Task: estimate the SevenNet-l3i5 (machine-learned potential) result for Zr4S5O3 (space group Pm) (remark: doubtful: the cell and its end members may not have kept one structure).
Answer: formation energy referenced to the Pnma phases of ZrO2 and ZrS2 86.57 meV per atom